Computed values

PBEsol gives orthorhombic Ti2LiO4 (010) (space group Imm2) (8.0 Å thick film) a calculated bandgap of 0.00 eV.